Simulation summary

Crystal  System  Theory  Remark  Mean energy of formation per adsorbate from SiH4(g) and H2(g) at 14.3 per nm² [eV]
SiH adlayer on the Ir(100) surface  surface cell area 1.19 nm²  RPBE//rev-vdW-DF2  a forced packing, past saturation  -1.19